Task: estimate the r²SCAN result for rhombohedral Ni₁₅Co₂Ca₂ [R3̄m, rhombohedral].
Answer: electrons per atom (filled shells, Co 3d) 7.7, band centre from the Fermi level (filled shells, Co 3d) -2.98 eV, electrons per atom (filled shells, Ni 3d) 8.9 and band centre from the Fermi level (filled shells, Ni 3d) -2.18 eV

Task: estimate the r2SCAN+rVV10 result for triclinic C₁₀H₈FNO₄ [P1̄, triclinic].
Answer: electrons per atom (filled shells, C 2p) 2.6, band centre from the valence band top (filled shells, C 2p) -5.74 eV, electrons per atom (filled shells, H 1s) 0.6, band centre from the valence band top (filled shells, H 1s) -5.94 eV, electrons per atom (filled shells, O 2p) 4.3 and band centre from the valence band top (filled shells, O 2p) -4.70 eV

Q: What does r²SCAN give for rhombohedral Nb₈Zr₃Hf [R3m, rhombohedral]?
A: The electrons per atom (filled shells, Hf 5d) is 2.7, the band centre from the Fermi level (filled shells, Hf 5d) is -1.11 eV, the electrons per atom (filled shells, Zr 4d) is 2.9, the band centre from the Fermi level (filled shells, Zr 4d) is -1.05 eV, the electrons per atom (filled shells, Nb 4d) is 4.3 and the band centre from the Fermi level (filled shells, Nb 4d) is -1.46 eV.

Q: What does r²SCAN give for monoclinic FrLi₅B₂O₆ [C2/c, monoclinic]?
A: The electrons per atom (filled shells, B 2p) is 1.1, the band centre from the valence band top (filled shells, B 2p) is -3.96 eV, the electrons per atom (filled shells, O 2p) is 5.2 and the band centre from the valence band top (filled shells, O 2p) is -2.38 eV.

Task: estimate the r²SCAN result for tetragonal Ga₅LaCa₄ [P4/mmm, tetragonal].
Answer: electrons per atom (filled shells, Ga 4p) 2.5 and band centre from the Fermi level (filled shells, Ga 4p) -1.45 eV

Task: estimate the r²SCAN result for orthorhombic Sc₃Ge₂S [Immm, orthorhombic].
Answer: electrons per atom (filled shells, S 3p) 4.8 and band centre from the Fermi level (filled shells, S 3p) -4.40 eV

Q: What does r²SCAN give for monoclinic Ag₃Mg₂ [C2/m, monoclinic]?
A: The electrons per atom (filled shells, Ag 4d) is 9.9 and the band centre from the Fermi level (filled shells, Ag 4d) is -5.19 eV.

Task: estimate the r²SCAN result for hexagonal Sn₃AlSc₅ [P6₃/mcm, hexagonal].
Answer: electrons per atom (filled shells, Sn 5p) 3.2 and band centre from the Fermi level (filled shells, Sn 5p) -2.46 eV

Task: estimate the r²SCAN result for tetragonal CrTa₄ [I4/m, tetragonal].
Answer: electrons per atom (filled shells, Ta 5d) 4.0, band centre from the Fermi level (filled shells, Ta 5d) -1.99 eV, electrons per atom (filled shells, Cr 3d) 5.3 and band centre from the Fermi level (filled shells, Cr 3d) -1.37 eV

Q: What does r²SCAN give for MoNi6Ga [P4/mmm]?
A: The electrons per atom (filled shells, Ga 4p) is 2.6 and the band centre from the Fermi level (filled shells, Ga 4p) is -4.52 eV.

Q: What does r²SCAN give for monoclinic Zn₃AgCa₃ [C2/m, monoclinic]?
A: The electrons per atom (filled shells, Ag 4d) is 9.9, the band centre from the Fermi level (filled shells, Ag 4d) is -5.16 eV, the electrons per atom (filled shells, Zn 3d) is 10 and the band centre from the Fermi level (filled shells, Zn 3d) is -7.39 eV.

Task: estimate the r2SCAN+rVV10 result for α-BeCl2 [Ibam].
Answer: electrons per atom (filled shells, Cl 3p) 5.3 and band centre from the valence band top (filled shells, Cl 3p) -1.75 eV

Task: estimate the r2SCAN+U result for monoclinic VMn₂O₄ [Cm, monoclinic].
Answer: electrons per atom (filled shells, Mn 3d) 5.1, band centre from the valence band top (filled shells, Mn 3d) -3.74 eV, electrons per atom (filled shells, V 3d) 3.1, band centre from the valence band top (filled shells, V 3d) -2.83 eV, electrons per atom (filled shells, O 2p) 5.1 and band centre from the valence band top (filled shells, O 2p) -4.71 eV

Q: What does r²SCAN give for tetragonal CuNi₂Zr₂ [P4/mbm, tetragonal]?
A: The electrons per atom (filled shells, Zr 4d) is 3.2, the band centre from the Fermi level (filled shells, Zr 4d) is -2.43 eV, the electrons per atom (filled shells, Ni 3d) is 8.8, the band centre from the Fermi level (filled shells, Ni 3d) is -2.39 eV, the electrons per atom (filled shells, Cu 3d) is 9.7 and the band centre from the Fermi level (filled shells, Cu 3d) is -2.94 eV.

Q: What does r²SCAN give for rhombohedral TlCsO₂ [R3̄m, rhombohedral]?
A: The electrons per atom (filled shells, Cs 5p) is 5.9, the band centre from the valence band top (filled shells, Cs 5p) is -7.72 eV, the electrons per atom (filled shells, Tl 6s) is 0.9, the band centre from the valence band top (filled shells, Tl 6s) is -4.60 eV, the electrons per atom (filled shells, Tl 6p) is 0.8 and the band centre from the valence band top (filled shells, Tl 6p) is -2.14 eV.

Task: estimate the r²SCAN result for Na4Bi2O5 [P-1].
Answer: electrons per atom (filled shells, Bi 6s) 1.5, band centre from the valence band top (filled shells, Bi 6s) -8.51 eV, electrons per atom (filled shells, Bi 6p) 1.7, band centre from the valence band top (filled shells, Bi 6p) -3.15 eV, electrons per atom (filled shells, O 2p) 5.1 and band centre from the valence band top (filled shells, O 2p) -1.91 eV

Q: What does r²SCAN give for monoclinic Be₂Ba₃O₅ [P2₁/c, monoclinic]?
A: The electrons per atom (filled shells, Ba 5p) is 5.9, the band centre from the valence band top (filled shells, Ba 5p) is -10.58 eV, the electrons per atom (filled shells, O 2p) is 5.3 and the band centre from the valence band top (filled shells, O 2p) is -1.36 eV.

Task: estimate the r2SCAN+rVV10 result for orthorhombic TiBaSe₃ [Cmc2₁, orthorhombic].
Answer: electrons per atom (filled shells, Ba 5p) 6.0, band centre from the Fermi level (filled shells, Ba 5p) -13.40 eV, electrons per atom (filled shells, Ti 3d) 2.7, band centre from the Fermi level (filled shells, Ti 3d) -2.79 eV, electrons per atom (filled shells, Se 4p) 4.8 and band centre from the Fermi level (filled shells, Se 4p) -2.67 eV

Task: estimate the r²SCAN result for tetragonal Ni₉EuSi₂ [I4₁/amd, tetragonal].
Answer: electrons per atom (filled shells, Si 3p) 3.0 and band centre from the Fermi level (filled shells, Si 3p) -4.76 eV

Task: estimate the r²SCAN result for orthorhombic Cu₃NiLa₂ [Pmm2, orthorhombic].
Answer: electrons per atom (filled shells, La 5d) 2.4, band centre from the Fermi level (filled shells, La 5d) -2.31 eV, electrons per atom (filled shells, La 4f) 0.2, band centre from the Fermi level (filled shells, La 4f) -1.88 eV, electrons per atom (filled shells, Ni 3d) 8.9 and band centre from the Fermi level (filled shells, Ni 3d) -1.58 eV

Q: What does r2SCAN+rVV10 give for monoclinic C₁₅H₁₃NO [Cc, monoclinic]?
A: The electrons per atom (filled shells, N 2p) is 3.7 and the band centre from the valence band top (filled shells, N 2p) is -6.30 eV.

Task: estimate the r²SCAN result for trigonal V₈TaHf₃ [P3m1, trigonal].
Answer: electrons per atom (filled shells, Hf 5d) 3.1, band centre from the Fermi level (filled shells, Hf 5d) -1.31 eV, electrons per atom (filled shells, Ta 5d) 4.0, band centre from the Fermi level (filled shells, Ta 5d) -1.37 eV, electrons per atom (filled shells, V 3d) 4.0 and band centre from the Fermi level (filled shells, V 3d) -1.18 eV

Task: estimate the r²SCAN result for LuV2Al20 [Fd-3m].
Answer: electrons per atom (filled shells, Al 3p) 2.1 and band centre from the Fermi level (filled shells, Al 3p) -4.40 eV

Q: What does r2SCAN+rVV10 give for monoclinic C₇H₁₆NPSi [P2₁/m, monoclinic]?
A: The electrons per atom (filled shells, N 2p) is 3.6, the band centre from the valence band top (filled shells, N 2p) is -5.65 eV, the electrons per atom (filled shells, H 1s) is 0.6, the band centre from the valence band top (filled shells, H 1s) is -5.09 eV, the electrons per atom (filled shells, Si 3p) is 1.4 and the band centre from the valence band top (filled shells, Si 3p) is -4.01 eV.

Task: estimate the r2SCAN+rVV10 result for orthorhombic CsCl₃ [Pnma, orthorhombic].
Answer: electrons per atom (filled shells, Cs 5p) 6.0, band centre from the valence band top (filled shells, Cs 5p) -6.07 eV, electrons per atom (filled shells, Cl 3p) 5.3 and band centre from the valence band top (filled shells, Cl 3p) -1.70 eV

Task: estimate the r²SCAN result for orthorhombic Sn₂In₆Pd [Amm2, orthorhombic].
Answer: electrons per atom (filled shells, Pd 4d) 9.3, band centre from the Fermi level (filled shells, Pd 4d) -3.60 eV, electrons per atom (filled shells, In 5s) 1.2, band centre from the Fermi level (filled shells, In 5s) -4.98 eV, electrons per atom (filled shells, In 5p) 1.8 and band centre from the Fermi level (filled shells, In 5p) -3.71 eV

Q: What does r²SCAN give for hexagonal SnInY₄N₂ [P6̄m2, hexagonal]?
A: The electrons per atom (filled shells, Y 4d) is 1.8, the band centre from the Fermi level (filled shells, Y 4d) is -2.41 eV, the electrons per atom (filled shells, In 5s) is 1.2, the band centre from the Fermi level (filled shells, In 5s) is -4.94 eV, the electrons per atom (filled shells, In 5p) is 2.2 and the band centre from the Fermi level (filled shells, In 5p) is -1.60 eV.

Q: What does r²SCAN give for hexagonal Sn₂Zn₃Ni₂ [P6₃/mmc, hexagonal]?
A: The electrons per atom (filled shells, Sn 5p) is 3.1 and the band centre from the Fermi level (filled shells, Sn 5p) is -3.54 eV.

Task: estimate the r²SCAN result for Ac5Sn2O12 [C2/m].
Answer: electrons per atom (filled shells, Ac 6d) 1.1, band centre from the Fermi level (filled shells, Ac 6d) -1.70 eV, electrons per atom (filled shells, Ac 5f) 0.4, band centre from the Fermi level (filled shells, Ac 5f) -1.27 eV, electrons per atom (filled shells, Sn 5s) 0.6 and band centre from the Fermi level (filled shells, Sn 5s) -5.71 eV

Q: What does r²SCAN give for La3Mg4Sn4 [Immm]?
A: The electrons per atom (filled shells, Sn 5p) is 3.6 and the band centre from the Fermi level (filled shells, Sn 5p) is -2.33 eV.

Task: estimate the r2SCAN+rVV10 result for orthorhombic La₄PTe₃ [Cmmm, orthorhombic].
Answer: electrons per atom (filled shells, La 5d) 2.1, electrons per atom (filled shells, La 4f) 0.2, band centre from the Fermi level (filled shells, La 4f) -2.22 eV, electrons per atom (filled shells, P 3p) 3.8, band centre from the Fermi level (filled shells, P 3p) -2.80 eV and electrons per atom (filled shells, Te 5s) 1.6

Task: estimate the r²SCAN result for orthorhombic NbScAs [Pnma, orthorhombic].
Answer: electrons per atom (filled shells, Sc 3d) 1.9, band centre from the Fermi level (filled shells, Sc 3d) -1.76 eV, electrons per atom (filled shells, Nb 4d) 4.4, band centre from the Fermi level (filled shells, Nb 4d) -1.99 eV, electrons per atom (filled shells, As 4s) 1.5 and band centre from the Fermi level (filled shells, As 4s) -11.78 eV